| formula | system | theory | remark | result |
|---|---|---|---|---|
| a-InGaZnO4 obtained at a quenching rate of 270 K ps⁻¹ | O atom (bonded to 2 In and 2 Zn; to 2 In and 1 Zn without the defect; 2.80 Å from the defect) at interstitial H (charge -1; as a hydroxyl; nearest metals Zn at 2.6 Å, In at 2.6 Å, In at 2.7 Å, Ga at 3.0 Å and In at 3.4 Å) | DFT (r2SCAN) | not checked against measurements; a learned potential made the glass; metals trap two of the electrons, and in HSE06 such forms are almost never as stable as charge +1; without the cell's charged background, about 0.2 eV higher per unit of positive charge; with the core hole its sign may differ | ΔEB(O 1s, initial state) with respect to the pristine-film O average -0.40 eV; O 1s binding energy shift without final-state effects, relative to the same atom in the absence of the defect 0.09 eV |
| bare W(110) versus amorphous Si3N4 with surface densities of 4.3 nm⁻² NH2 and 4.3 nm⁻² NH | initial uptake of (cyclopentadienyl)trimethoxohafnium after the inhibitor acetylacetone (enol) (100 Pa; a layer with a one-molecule gap in each cell wherever it stays), gas-phase precursor at a pressure of 10 Pa | transition-state theory on rev-vdW-DF2//r2SCAN+rVV10 (no better than guessing on published processes) | this method missed its lab check on sticking probabilities; first steps on ideal surfaces, not a film's selectivity; one patch of a glass that a learned potential made; the slab has a lower form; this approach missed its lab check on selectivity; uptake on W(110) is rough | log10 of the W(110)/Si3N4 uptake rate ratio at 150 °C 5.4; log10 of the W(110)/Si3N4 uptake rate ratio at 250 °C 4.3; log10 of the W(110)/Si3N4 uptake rate ratio at 350 °C 3.3 |
| tetragonal (P42/nmc) HfO2 with La on 6.25% of the cation sites and compensating vacancies on 1.56% of the O sites | stress-free, one quasi-random Hf30La2O63 cell | DFT (r2SCAN) | the same calculation in r2SCAN+rVV10 missed its lab check; the tetragonal cell is distorted, and is tetragonal only on average | orientationally averaged static dielectric constant, clamped cell 33.8; lowest principal static dielectric constant at constant strain 25.2; intermediate principal static κ at fixed strain 30.8; maximum principal value of the clamped static dielectric tensor (constant strain) 45.3 |
| bare Ru(0001) slab | reaction MoO2Cl2 → MoO2Cl* + Cl* at a full inhibitor layer of pyridine (bound by pyridine → pyridine*; 2.5 per nm²), less one molecule per cell,, 1.57 nm² supercell, gas pressure 10 Pa | transition-state theory on r2SCAN+rVV10 | not checked against measurements; an upper limit; with estimated vibrations | base-10 logarithm of the reactive sticking coefficient, 400 °C 0.0 |